Simulation summary

Formula	Symmetry	System	Method	Remark	Result
zinc-blende CuO	-	under uniaxial strain of -1.2% in the [110] direction	HISS	doubtful: the cells may differ in a second way, such as a distortion that only some of them made, so their differences needn't come from the stated change	softest optical mode frequency at q = 0 (negative if unstable) -122.6 cm⁻¹
tetragonal B5N4P	I-4, tetragonal	under uniaxial strain of +2.4% in the [001] direction	r2SCAN meta-GGA	-	softest optical mode frequency at q = 0 (negative if unstable) 509.8 cm⁻¹; average lattice thermal conductivity at 300 K 151.6 W/(m·K); basal-plane (⊥ c) lattice thermal conductivity at T = 300 K 150.3 W/(m·K); lattice thermal conductivity in the c direction at 300 K 154.3 W/(m·K); direction-averaged lattice contribution to the thermal conductivity at 300 K with every element isotopically pure 174.3 W/(m·K)
tetragonal Na2Cd2F4BrCl	I4mm, tetragonal	-	SevenNet-0 (machine-learned potential)	-	softest optical mode frequency at q = 0 (negative if unstable) 30.98 cm⁻¹
trigonal ScInGa2N4	P3m1, trigonal	-	r2SCAN meta-GGA	-	softest optical mode frequency at q = 0 (negative if unstable) 79.42 cm⁻¹; average lattice thermal conductivity at 300 K 48.97 W/(m·K); basal-plane (⊥ c) lattice thermal conductivity at T = 300 K 60.30 W/(m·K); lattice thermal conductivity in the c direction at 300 K 26.30 W/(m·K); direction-averaged lattice contribution to the thermal conductivity at 300 K with every element isotopically pure 50.76 W/(m·K)
triclinic GaB4As3PSb	P1, triclinic	under uniaxial strain of -0.8% in the [100] direction	r2SCAN meta-GGA	-	softest optical mode frequency at q = 0 (negative if unstable) 150.6 cm⁻¹; mean clamped-ion dielectric constant 10.51; directionally averaged long-wavelength refractive index 3.242
rhombohedral Rh2PtCoAl4	R-3m, rhombohedral	-	r2SCAN meta-GGA	-	softest optical mode frequency at q = 0 (negative if unstable) 125.5 cm⁻¹
orthorhombic SiS2	Ibam, orthorhombic	-	GGA-PBEsol	-	softest optical mode frequency at q = 0 (negative if unstable) -54.67 cm⁻¹
chalcopyrite MgGeP2	-	[001] axis strained by +2.4%, remaining dimensions unchanged	r2SCAN meta-GGA	-	softest optical mode frequency at q = 0 (negative if unstable) 117.2 cm⁻¹; mean clamped-ion dielectric constant 8.486; directionally averaged long-wavelength refractive index 2.913
tetragonal NaAlTe2	P-4m2, tetragonal	-	GGA-PBEsol	-	softest optical mode frequency at q = 0 (negative if unstable) 43.84 cm⁻¹
BaY2Ag3	P4/mmm	-	PET-OMat-S (machine-learned potential)	-	softest optical mode frequency at q = 0 (negative if unstable) 44.41 cm⁻¹
rhombohedral Ag2SnSb	R3m, rhombohedral	-	GGA-PBEsol	-	softest optical mode frequency at q = 0 (negative if unstable) 82.89 cm⁻¹
hexagonal TiZrCGe	P-6m2, hexagonal	-	HSE06 hybrid DFT	-	softest optical mode frequency at q = 0 (negative if unstable) 89.69 cm⁻¹
trigonal Zr2Pt2Se7Te	P3m1, trigonal	under uniaxial strain of +1.5% in the [1-100] direction	r2SCAN+D3(BJ)	-	softest optical mode frequency at q = 0 (negative if unstable) 19.19 cm⁻¹
trigonal PtPd2	P-3m1, trigonal	+3% (0001) biaxial strain	HSE06 hybrid DFT	-	softest optical mode frequency at q = 0 (negative if unstable) 90.05 cm⁻¹
tetragonal AcCuOTe	P4/nmm, tetragonal	-	HISS	-	softest optical mode frequency at q = 0 (negative if unstable) 39.62 cm⁻¹
cubic BaSrNb2O6	Fm-3m, cubic	under an applied pressure of 7.5 GPa	PET-OMat-S (machine-learned potential)	-	softest optical mode frequency at q = 0 (negative if unstable) 41.75 cm⁻¹